yttrium oxide (Y$_{6}$O) [Pnma, no. 62]; DFT (r2SCAN); states at the Fermi level per eV per atom of its element (Y 4d): 0.76; states at the Fermi level per eV per atom of its element (O 2p): 0.039
calcium thiosilicate [Pnma, no. 62]; DFT (r2SCAN); electron mass (along b): 0.71 m_e; electron mass (along c): 0.75 m_e; electron mass (along a): 11 m_e
Zr$_{3}$Te$_{4}$S$_{2}$ [P3m1, no. 156]; r²SCAN+rVV10; reflectance (450 nm): 25 %; reflectance (550 nm): 38 %; reflectance (633 nm): 49 %; reflectance (650 nm): 50 %
La$_{5}$SbS$_{4}$ [Immm, no. 71]; hybrid DFT (HSE06); calculated band gap: 0.00 eV
intermetallic SrLa$_{3}$Au$_{4}$ [P4/mmm, no. 123]; DFT (r2SCAN); states at the Fermi level per eV per atom of its element (Sr 4d): 0.58; states at the Fermi level per eV per atom of its element (La 5d): 0.98; states at the Fermi level per eV per atom of its element (La 4f): 0.15; states at the Fermi level per eV per atom of its element (Au 5d): 0.097
Ag2GaSn [P4/mmm], 119Sn Mössbauer spectrum; DFT (r2SCAN); isomer shift against CaSnO3 or SnO2 (Sn): 2.38 mm/s; quadrupole splitting (Sn): 0.06 mm/s
intermetallic TiMnFe [Imma, no. 74]; DFT (r2SCAN); magnetisation: 0.92 T; spin polarisation at Fermi level: 62 %
CaB2S4 [Cccm]; DFT (r2SCAN); shear modulus: 34.8 GPa; Young's modulus: 85.9 GPa; Poisson ratio: 0.23; density: 2.50 g/cm³; hydrostatic bulk modulus: 51.2 GPa; universal anisotropy index: 0.97
intermetallic LaMg$_{3}$Pt [P2$_{1}$/m, no. 11]; DFT (r2SCAN); width of hyperbolic range: 0.00 eV; mean interband ε2 from 800 to 2500 nm: 48
intermetallic BaNi$_{2}$In$_{3}$ [Cmcm, no. 63]; DFT (r2SCAN); colour CIELAB (L*): 75; colour CIELAB (a*): 1; colour CIELAB (b*): -1; colour CIELAB (C*): 2
intermetallic Mg$_{2}$NiCuGa$_{4}$ [Amm2, no. 38]; DFT (r2SCAN); calculated band gap: 0.00 eV
Mo12Al3Si [Pmmm]; DFT (r2SCAN); permittivity at 633 nm (ε1): 4.2; permittivity at 633 nm (ε2): 32
GdNiB5O10 [P21/c]; r²SCAN+U shifted to the HSE06 gap; onset of direct absorption at 1 per μm: 5.40 eV; calculated onset above band gap: 0.17 eV; onset of direct absorption at 10 per μm: 6.36 eV; direct absorption at 589 nm: 0.00 per μm; efficiency of an ideal solar cell 0.5 μm thick by direct absorption: 0.0 %
NdCrAsO [P4/nmm]; DFT (r2SCAN); nearest neighbours (Nd–O): 2.33 Å; nearest neighbours (Cr–As): 2.53 Å
palladium indium germanide (Pd$_{12}$In$_{3}$Ge) [P4/mmm, no. 123]; DFT (r2SCAN); electrons per atom (filled shells, Pd 4d): 9.3; band centre from the Fermi level (filled shells, Pd 4d): -2.55 eV; electrons per atom (filled shells, In 5s): 1.1; band centre from the Fermi level (filled shells, In 5s): -5.96 eV; electrons per atom (filled shells, In 5p): 1.9; band centre from the Fermi level (filled shells, In 5p): -3.62 eV
lanthanum tin selenide (LaSnSe) [I4/mmm, no. 139]; r²SCAN+rVV10; unscreened plasma energy of free electrons: 4.75 eV; least unscreened plasma energy over polarisations: 1.29 eV; lowest plasmon: 13.80 eV; sunlight absorbed by an opaque piece: 51 %; daylight through a 10 nm film: 51 %; width of hyperbolic range: 0.59 eV